Computed values

| crystal | case | method | remark | silicon vacancy formation energy [eV] |
|---|---|---|---|---|
| Si self-diffusion along the Σ9 (221)[1-10] symmetric tilt grain boundary in diamond-cubic Si | charge 0 | hybrid DFT (HSE06) | not checked against measurements; not relaxed in its magnetic state | 3.63 |